Calculated properties

crystal & space group & case & functional & calculated direct gap E$_{g}$,dir [eV] \\
\hline
Sr$_{2}$ZnPAs & P2$_{1}$/m & (100) facet, 14.1 Å thin film & HSE & 1.072 \\
Mg$_{3}$SeTe$_{2}$ & Cc & - & HSE & 3.153 \\